Simulation summary

RbSrBi2O6 in Fm-3m, no. 225 (wavelength: 633, thickness: 10) was studied in PBE, for the best-conducting or the mean polarisation, where its lowest plasmon excitation energy (polarization-averaged or polarized along the best-conducting direction) equals 1.40 eV and its photon energy at which the interband ε2 reaches 1 for the best-conducting or the mean polarization equals 1.37 eV. LuAgPb in F-43m, no. 216 (wavelength: 633, thickness: 10) was studied in r2SCAN, for the best-conducting or the mean polarisation, where its lowest plasmon excitation energy (polarization-averaged or polarized along the best-conducting direction) equals 11.74 eV. BaHg4In2Ge2 in P4/mmm, no. 123 (wavelength: 532, thickness: 10) was studied in PBEsol, for the best-conducting or the mean polarisation, where its lowest plasmon excitation energy (polarization-averaged or polarized along the best-conducting direction) equals 9.78 eV. Within r2SCAN+rVV10, for the best-conducting or the mean polarisation, Li2HgIn2 in I4/mmm is found to have a lowest plasmon excitation energy (polarization-averaged or polarized along the best-conducting direction) of 10.90 eV. MgPt in Pm-3m was studied in r2SCAN, for the best-conducting or the mean polarisation, where its lowest plasmon excitation energy (polarization-averaged or polarized along the best-conducting direction) equals 15.68 eV. BaSrCu4As4 in P4mm, no. 99 was studied in r2SCAN, for the best-conducting or the mean polarisation (remark: above a zero of ε1 at 2.00 eV that is too damped to count), where its lowest plasmon excitation energy (polarization-averaged or polarized along the best-conducting direction) equals 13.85 eV. Within r2SCAN, for the best-conducting or the mean polarisation, Ca2Pd2Ge in Fdd2, no. 43 (remark: above a zero of ε1 at 0.16 eV that is too damped to count) is found to have a lowest plasmon excitation energy (polarization-averaged or polarized along the best-conducting direction) of 10.81 eV. Within r2SCAN, for the best-conducting or the mean polarisation, Mg3B2 in P6_3/mmc, no. 194 is found to have a lowest plasmon excitation energy (polarization-averaged or polarized along the best-conducting direction) of 5.30 eV. Nb2ReAl in Fm-3m, no. 225 (wavelength: 633, thickness: 10) was studied in PBEsol, for the best-conducting or the mean polarisation, where its lowest plasmon excitation energy (polarization-averaged or polarized along the best-conducting direction) equals 19.83 eV. Li2CdZn in F-43m was studied in r2SCAN+rVV10, for the best-conducting or the mean polarisation, where its lowest plasmon excitation energy (polarization-averaged or polarized along the best-conducting direction) equals 2.92 eV. Within r2SCAN+rVV10, for the best-conducting or the mean polarisation, MgIr2Al2 in I4/mmm, no. 139 (remark: above a zero of ε1 at 1.64 eV that is too damped to count) is found to have a lowest plasmon excitation energy (polarization-averaged or polarized along the best-conducting direction) of 21.81 eV. Within r2SCAN+rVV10, for the best-conducting or the mean polarisation, PdTe3Se2 in P-3m1, no. 164 is found to have a lowest plasmon excitation energy (polarization-averaged or polarized along the best-conducting direction) of 19.14 eV. KSr2Cu2I2 in P-6m2 (wavelength: 633, thickness: 10) was studied in r2SCAN, for the best-conducting or the mean polarisation, where its lowest plasmon excitation energy (polarization-averaged or polarized along the best-conducting direction) equals 11.01 eV and its photon energy at which the interband ε2 reaches 1 for the best-conducting or the mean polarization equals 0.89 eV. Within r2SCAN, for the best-conducting or the mean polarisation, Sr2Mg17 in R-3m, no. 166 is found to have a lowest plasmon excitation energy (polarization-averaged or polarized along the best-conducting direction) of 10.37 eV. ZnAl in R-3m, no. 166 was studied in r2SCAN, for the best-conducting or the mean polarisation, where its lowest plasmon excitation energy (polarization-averaged or polarized along the best-conducting direction) equals 14.60 eV. Within r2SCAN, for the best-conducting or the mean polarisation, SrCaPd in Pnma, no. 62 is found to have a lowest plasmon excitation energy (polarization-averaged or polarized along the best-conducting direction) of 6.56 eV. Li2PtGa2 in R-3m, no. 166 was studied in r2SCAN, for the best-conducting or the mean polarisation, where its lowest plasmon excitation energy (polarization-averaged or polarized along the best-conducting direction) equals 14.94 eV. Within r2SCAN, for the best-conducting or the mean polarisation, AgCd2NbF6 in R-3 is found to have a lowest plasmon excitation energy (polarization-averaged or polarized along the best-conducting direction) of 3.42 eV. Within PBE, for the best-conducting or the mean polarisation, BaSi3 in P6_3/mmc, no. 194 (wavelength: 633, thickness: 10) is found to have a lowest plasmon excitation energy (polarization-averaged or polarized along the best-conducting direction) of 11.71 eV. CsI3Br in P-6m2, no. 187 was studied in r2SCAN+rVV10, for the best-conducting or the mean polarisation, where its lowest plasmon excitation energy (polarization-averaged or polarized along the best-conducting direction) equals 4.45 eV. Within r2SCAN, for the best-conducting or the mean polarisation, BaMg5 in P6/mmm is found to have a lowest plasmon excitation energy (polarization-averaged or polarized along the best-conducting direction) of 9.53 eV. NbPd2Pt in I4/mmm, no. 139 was studied in r2SCAN, for the best-conducting or the mean polarisation (remark: above a zero of ε1 at 0.87 eV that is too damped to count), where its lowest plasmon excitation energy (polarization-averaged or polarized along the best-conducting direction) equals 22.05 eV. Within r2SCAN, for the best-conducting or the mean polarisation, bismuth antimonide in Amm2, no. 38 is found to have a lowest plasmon excitation energy (polarization-averaged or polarized along the best-conducting direction) of 5.68 eV. YSb7 in Pm-3m, no. 221 (wavelength: 532, thickness: 10) was studied in PBE, for the best-conducting or the mean polarisation, where its lowest plasmon excitation energy (polarization-averaged or polarized along the best-conducting direction) equals 15.65 eV.